DFT results

Compound	Space group	Case	Functional	Result
CaIn2Te4	I422	-1.5% biaxial strain in the (001) plane	HSE06 hybrid DFT	calculated lowest direct bandgap 1.670 eV; hole effective mass (harmonic mean over directions) 0.440 m_e; ΔE vs. the undeformed cell 2.688 meV/atom; mean in-plane stress σ∥ (positive = tensile) -0.829 GPa
RhCo₄NiGa₂	#166	-	PBEsol+DMFT	calculated band gap Eg 0.0 eV
Al₆Si₅	#167	external pressure of 5 GPa	r2SCAN meta-GGA	V/N 18 Å3/atom
Pb₃Zn₂Se₂Te₃	#44	-	HSE06 hybrid DFT	calculated lowest direct bandgap 1.231 eV